First-principles data

| crystal | space group | functional | bulk modulus K [GPa] |
|---|---|---|---|
| Ti2TaPd3Ge3 | Amm2, orthorhombic | PET-OMAD-S (machine-learned potential) | 168 |
| ScGaAl2N4 | Pm, monoclinic | PET-MAD-S 1.6 (machine-learned potential) | 180 |
| Be2Zn4Se2TeS3 | Cm, monoclinic | PET-OMat-S (machine-learned potential) | 64 |
| LaWO4 | Cmmm | DFT (PBEsol) | 173 |
| Ti6BSb2 | P-62m | DFT (PBEsol) | 136 |
| La2TeS | P63/mmc | DFT (PBEsol) | 73 |
| Ir2CrGaO8 | Immm | SevenNet-0 (machine-learned potential) | 183 |
| ScIn3O6 | P-6m2, hexagonal | DFT (PBEsol) | 161 |
| SrGdZn2Ga2 | P-3m1 | r2SCAN meta-GGA | 56 |
| Y2GeBr2 | R-3m, rhombohedral | DFT-LDA | 32 |
| Hg2Zn2S3Te | P3m1, trigonal | DFT (PBEsol) | 58 |
| SrMgIn2 | Fm-3m, cubic | DFT-LDA | 41 |